Simulation summary

[r2SCAN+rVV10] CuNb4C2S4 (P3m1): ε2^inter(3 eV) = 15, ε2^inter(5 eV) = 9.4
[r2SCAN+rVV10] Cs2HgGaI3 (Immm): ε2^inter(0.5 eV) = 9.7, ε2^inter(0.75 eV) = 5.7, ε2^inter(1 eV) = 3.8, ε2^inter(1.25 eV) = 2.2, ε2^inter(1.5 eV) = 1.9, ε2^inter(2 eV) = 1.2
[r²SCAN] Cu3Al (P63/mmc): ε2^inter(0.5 eV) = 23, ε2^inter(0.75 eV) = 25, ε2^inter(1 eV) = 28, ε2^inter(1.25 eV) = 14, ε2^inter(1.5 eV) = 7.1, ε2^inter(2 eV) = 3.8
[r2SCAN+rVV10] Pt2SbTe3 (P-3m1, #164): ε2^inter(3 eV) = 13, ε2^inter(5 eV) = 6.1
[r2SCAN+rVV10] PdCu2Te6 (P-31m, #162): ε2^inter(3 eV) = 4.1, ε2^inter(5 eV) = 4.5
[r²SCAN] TaZr2HfN4 (P2/m, #10): ε2^inter(3 eV) = 1.5, ε2^inter(5 eV) = 3.1
[r²SCAN] Pt2RhCr (I4/mmm, #139): ε2^inter(0.5 eV) = 116, ε2^inter(0.75 eV) = 78, ε2^inter(1 eV) = 58, ε2^inter(1.25 eV) = 51, ε2^inter(1.5 eV) = 41, ε2^inter(2 eV) = 25
[r²SCAN] BaPd3Ge (Imma): ε2^inter(0.5 eV) = 27, ε2^inter(0.75 eV) = 18, ε2^inter(1 eV) = 19, ε2^inter(1.25 eV) = 15, ε2^inter(1.5 eV) = 15, ε2^inter(2 eV) = 16
[r²SCAN] LaIrSn3 (Pmn21): ε2^inter(3 eV) = 17, ε2^inter(5 eV) = 9.2
[r2SCAN+rVV10] BiNiBa2N (P4/mmm, #123): ε2^inter(3 eV) = 10, ε2^inter(5 eV) = 5.8
[r²SCAN] Pt14MoNb (P4/mmm, #123): ε2^inter(3 eV) = 18, ε2^inter(5 eV) = 6.1
[r²SCAN] ordered Hf2In0.5Al0.5C (P-3m1, #164): ε2^inter(0.5 eV) = 20, ε2^inter(0.75 eV) = 22, ε2^inter(1 eV) = 20, ε2^inter(1.25 eV) = 17, ε2^inter(1.5 eV) = 17, ε2^inter(2 eV) = 17
[r²SCAN] Pd2SrGe (R-3m, #166): ε2^inter(3 eV) = 5.0, ε2^inter(5 eV) = 5.4
[r²SCAN] Au2Cu5Pd (I4/mmm, #139): ε2^inter(0.5 eV) = 36, ε2^inter(0.75 eV) = 32, ε2^inter(1 eV) = 32, ε2^inter(1.25 eV) = 20, ε2^inter(1.5 eV) = 16, ε2^inter(2 eV) = 13
[r²SCAN] TaFeNiRh (Pmmm): ε2^inter(3 eV) = 29, ε2^inter(5 eV) = 9.4
[r2SCAN+rVV10] ordered Ba0.5Sr0.5ZnBi2 (I4mm, #107): ε2^inter(3 eV) = 16, ε2^inter(5 eV) = 8.6
[r²SCAN] Y5Sn4 (P63/mcm): ε2^inter(3 eV) = 11, ε2^inter(5 eV) = 10
[r²SCAN] ordered Hf0.25Ti0.75Pd3 (P4/mmm, #123): ε2^inter(0.5 eV) = 16, ε2^inter(0.75 eV) = 15, ε2^inter(1 eV) = 21, ε2^inter(1.25 eV) = 28, ε2^inter(1.5 eV) = 45, ε2^inter(2 eV) = 50
[r²SCAN] AlNi4Nb (C2/m, #12): ε2^inter(0.5 eV) = 55, ε2^inter(0.75 eV) = 37, ε2^inter(1 eV) = 31, ε2^inter(1.25 eV) = 23, ε2^inter(1.5 eV) = 19, ε2^inter(2 eV) = 18
[r2SCAN+U] Ni7YO12 (Im-3, #204): ε2^inter(3 eV) = 5.4, ε2^inter(5 eV) = 5.7
[r²SCAN] Sc6SiP2Te3 (C2/m, #12): ε2^inter(0.5 eV) = 2.1, ε2^inter(0.75 eV) = 2.4, ε2^inter(1 eV) = 4.4, ε2^inter(1.25 eV) = 7.1, ε2^inter(1.5 eV) = 10, ε2^inter(2 eV) = 12
[r²SCAN] AlZnAg2 (Imm2, #44): ε2^inter(0.5 eV) = 21, ε2^inter(0.75 eV) = 24, ε2^inter(1 eV) = 21, ε2^inter(1.25 eV) = 18, ε2^inter(1.5 eV) = 25, ε2^inter(2 eV) = 25
[r²SCAN] Ni2Sc2Ca (P4/mbm, #127): ε2^inter(3 eV) = 12, ε2^inter(5 eV) = 5.4
[r²SCAN] CuSc6As2 (P-62m, #189): ε2^inter(3 eV) = 9.5, ε2^inter(5 eV) = 7.5
[r²SCAN] Pt2CaB (P6222, #180): ε2^inter(3 eV) = 9.5, ε2^inter(5 eV) = 6.6
[r²SCAN] Nb6VMo (I4/mmm): ε2^inter(3 eV) = 19, ε2^inter(5 eV) = 18
[r²SCAN] Ga2Cu6Ca (P4/mmm, #123): ε2^inter(0.5 eV) = 112, ε2^inter(0.75 eV) = 64, ε2^inter(1 eV) = 29, ε2^inter(1.25 eV) = 21, ε2^inter(1.5 eV) = 15, ε2^inter(2 eV) = 11
[r²SCAN] Zr9W4B (P63/mmc): ε2^inter(3 eV) = 18, ε2^inter(5 eV) = 10
[r²SCAN] PtIrLa (Imma, #74): ε2^inter(3 eV) = 16, ε2^inter(5 eV) = 8.9
[r²SCAN] Ru2Sc (P63/mmc, #194): ε2^inter(0.5 eV) = 73, ε2^inter(0.75 eV) = 65, ε2^inter(1 eV) = 50, ε2^inter(1.25 eV) = 46, ε2^inter(1.5 eV) = 44, ε2^inter(2 eV) = 34
[r²SCAN] Mo5Ta4Hf (P4/mmm, #123): ε2^inter(0.5 eV) = 69, ε2^inter(0.75 eV) = 35, ε2^inter(1 eV) = 30, ε2^inter(1.25 eV) = 29, ε2^inter(1.5 eV) = 17, ε2^inter(2 eV) = 15
[r²SCAN] VMoNi2 (P4/mmm): ε2^inter(0.5 eV) = 86, ε2^inter(0.75 eV) = 61, ε2^inter(1 eV) = 61, ε2^inter(1.25 eV) = 45, ε2^inter(1.5 eV) = 37, ε2^inter(2 eV) = 28